First-principles data

PET-MAD-S 1.6 (machine-learned potential) run on pentacopper silicide (P-62m, #189), -3% uniaxial strain along [11-20], other dimensions held finished: total energy per atom referenced to zero strain = 8.099 meV/atom, tension-positive uniaxial stress = -7.828 GPa
SevenNet-0 (machine-learned potential) run on Cd4Hg2S3TeSe2 (Cm), -3.6% biaxial strain in the (001) plane finished: total energy per atom referenced to zero strain = 16.11 meV/atom, average in-plane stress (σxx + σyy)/2 (tensile > 0) = -2.443 GPa
r²SCAN run on GaAlN2 (R3m, #160), +3.6% biaxial strain in the (0001) plane, other dimensions held finished: total energy per atom referenced to zero strain = 42.23 meV/atom, average in-plane stress (σxx + σyy)/2 (tensile > 0) = 16.11 GPa
r2SCAN+rVV10 run on skippenite (Bi2Se2Te) (R-3m), +3.6% shear strain between [1-100] and [11-20] finished: total energy per atom referenced to zero strain = 3.435 meV/atom, shear stress = 0.990 GPa
PBEsol run on Cd5S3Se2 (I-4m2, #119), -2% uniaxial strain along [001] finished: total energy per atom referenced to zero strain = 0.820 meV/atom, tension-positive uniaxial stress = -0.491 GPa
LDA run on InGa4P3As2 (R3m, #160), +1.5% uniaxial strain along [11-20] finished: total energy per atom referenced to zero strain = 1.741 meV/atom, tension-positive uniaxial stress = 1.734 GPa
PBEsol run on lanthanum yttriate (P3m1, #156), -0.75% biaxial strain in the (0001) plane finished: total energy per atom referenced to zero strain = 1.469 meV/atom, average in-plane stress (σxx + σyy)/2 (tensile > 0) = -2.035 GPa
r2SCAN+D3(BJ) run on Ga2SeS (R3m, #160), -0.5% uniaxial strain along [1-100] finished: total energy per atom referenced to zero strain = 0.187 meV/atom, tension-positive uniaxial stress = -0.522 GPa